Computed values

HSE06 on r2SCAN geometries (VASP) predicts that Sc on B's site at the coherent twin boundary on (111) in BAs in F-43m (a rotation twin, charge 0, relative to its site in the bulk) (remark: not checked against measurements; a lower structure may be missing) has a site energy (1.1 Å from the fault's middle towards the anion face, in hexagonal stacking) of 0.076 eV and a site energy (1.7 Å from the fault's middle towards the cation face, in cubic stacking) of -0.133 eV.
r2SCAN+rVV10 on rescaled PBEsol geometries gives the Bi solute atom at the (110) surface of Mo in Im-3m (surface: vicinal (5 4 -1) (no reconstruction), step-edge direction: [1-11], terrace width: 11.5 Å, coverage: 1 Bi per 8.1 Å of step, reference: Bi substituted for top-layer Mo at mid-terrace) (remark: not checked against measurements) a site energy (in place of a step-edge Mo atom) of -0.62 eV, a site energy (attached to the step as an adatom, with the extra Mo atom at the bulk's energy) of -0.63 eV and a site energy (as an adatom on the terrace, with the extra Mo atom at the bulk's energy) of -0.04 eV.
RPBE on rescaled PBEsol geometries gives the solute Au on the (111) surface of Cu in Fm-3m (unreconstructed, with the A step (close-packed, with a square microfacet), on the vicinal (557) surface with terraces 12.4 Å wide, one Au per 7.6 Å of step, relative to Au in place of a top-layer Cu atom in the terrace's middle) (remark: not checked against measurements) a site energy (in place of a step-edge Cu atom) of -0.05 eV, a site energy (in place of a top-layer Cu atom at the step's foot) of 0.08 eV, a site energy (attached to the step as an adatom, with the extra Cu atom at the bulk's energy) of 0.09 eV and a site energy (as an adatom on the terrace, with the extra Cu atom at the bulk's energy) of 0.54 eV.
RPBE on rescaled r2SCAN geometries (VASP) gives S solute atom at an Ag lattice site, coherent TB on (111), in Ag in Fm-3m (relative to the bulk site) (remark: not checked against measurements) a site energy (0.0 Å from the fault's middle, in hexagonal stacking) of -0.014 eV and a site energy (2.4 Å from the fault's middle, in cubic stacking) of -0.014 eV.
r2SCAN (VASP) gives substitutional Ga solute on the Cd site at the (0001) deformation fault (I2) in cadmium selenide CdSe in P6_3mc (charge q = +1, vs. the same site in the bulk on the polar fault's lower-energy side) (remark: not checked against measurements; uncertain by about 0.01 eV from the potential step across the fault) a site energy (0.4 Å from the fault's middle towards the cation face, in cubic stacking) of 0.019 eV, a site energy (3.1 Å from the fault's middle towards the anion face, in cubic stacking) of -0.005 eV, a site energy (4.0 Å from the fault's middle towards the cation face, in hexagonal stacking) of 0.048 eV and a site energy (11.1 Å from the fault's middle towards the cation face, in hexagonal stacking) of 0.052 eV.